DFT results

initially bare bixbyite In2O3(111), after adsorbing 1.7 HCl per nm², reaction HCl(g) → HCl(surface, split or whole), 1.78 nm² cell by rev-vdW-DF2//r2SCAN+rVV10 (remark: not checked against measurements) -> mean reaction energy (from zero up to this coverage) -2.31 eV, mean reaction energy (from 0.6 per nm² up to this coverage) -2.25 eV
B–Cl bond cleavage in adsorbed BCl on Rh(111), leaving B* and Cl* by rev-vdW-DF2 (remark: this method missed its lab check) -> activation barrier from the adsorbed reactant 1.04 eV